[r2SCAN] NbPd2 (space group Fmmm): Debye temperature from elastic wave velocities = 279.8 K